## cubic intermetallic ZrPdCuTl [#216]
RPA@r2SCAN results
ΔHf: -0.36 eV per atom

## rhombohedral Ti2InN (titanium indium nitride) [#160], -4.5% isotropic strain within the (11-20) plane
DFT-LDA results
DOS within ~0.2 eV of EF: 0.516 states/eV per atom
average Fermi velocity: 2.830 10⁵ m/s

## orthorhombic Sn2Te2Se [#36]
r2SCAN meta-GGA results
DOS within ~0.2 eV of EF: 0.485 states/eV per atom

## tetragonal Mg2SnSiN4 [#121]
DFT-LDA results
calculated direct band gap: 1.946 eV

## trigonal YInPbCl6 (yttrium indium lead chloride) [#149]
HSE06 hybrid DFT results
volume: 34.7 Å³ per atom

## trigonal Cd3Be5S4Se4 [#156], external pressure of 4 GPa
HSE06 hybrid DFT results
calculated bandgap energy: 1.61 eV

## rhombohedral Cd4SnS2Se3 [#166], constrained to the Pb4SnS2Se3 lattice
r2SCAN meta-GGA results
DOS within ~0.2 eV of EF: 0.074 states/eV per atom

## rhombohedral intermetallic Fe2Co2Ni [#160], -1.2% isotropic strain within the (0001) plane
GGA-PBEsol results
maximum site-projected spin moment: 2.215 μB
strain energy: 4.356 meV/atom

## rhombohedral Cd2Sn2SSeTe2 [#160]
PET-OMat-S (machine-learned potential) results
frequency of the lowest Γ-point optical mode (negative values denote imaginary frequencies): -35.92 cm-1

## tetragonal intermetallic MnFeNi4Ga2 [#123]
r2SCAN meta-GGA results
DOS within ~0.2 eV of EF: 0.399 states/eV per atom
spin polarisation of the electronic states near the Fermi level: -11.03 %
maximum site-projected spin moment: 3.750 μB
orbital contribution to the magnetic moment of the most magnetic element: 0.017 μB

## trigonal intermetallic Y2Pt3PdAl2 [#156], uniaxially strained by -1% along [0001]
vdW-DF2 results
DOS within ~0.2 eV of EF: 0.518 states/eV per atom
strain energy: 0.568 meV/atom
uniaxial tensile stress (negative in compression): -0.890 GPa

## cubic intermetallic TiCu4Cd [#216]
DFT-LDA results
volume: 12.9 Å³ per atom

## tetragonal intermetallic Ti2Au2AlTl [#115]
DFT-LDA results
calculated bandgap energy: 0.52 eV

## rhombohedral Ti2CoNiSi2 (titanium cobalt nickel silicide) [#160], +2% isotropic strain within the (0001) plane
r2SCAN meta-GGA results
volume: 14.8 Å³ per atom

## trigonal Cd3ZnS2Se2 [#156]
DFT-LDA results
calculated bandgap energy: 0.42 eV

## cubic ErPdSb (erbium palladium antimonide) [#216]
HSE06 hybrid DFT results
maximum site-projected spin moment: 2.985 μB